Simulation summary

Formula; System; Theory; Highest occupied molecular orbital (HOMO) energy [eV]; Lowest unoccupied MO energy (orbital may be spatially diffuse) [eV]; Solvation free energy (continuum model) [kJ mol⁻¹]; μ (center-of-mass origin) [D]
aqueous species Au(NO3)2⁻; "linear, singlet, ligand bound by 2 O; ligand, in any protonation state: nitrate"; ωB97M-V/SMD//B3LYP-D4 with no outer waters; -9.573; 0.500; -165.9; 4.03
aqueous [Ta(H3SiO4)2(OH)4]⁻; "octahedral, singlet, ligand bound by 2 O, protonated at O ×6; ligand, in any protonation state: silicate"; ωB97M-V/SMD//B3LYP-D4 with no outer waters; -10.620; 0.576; -319.9; 8.33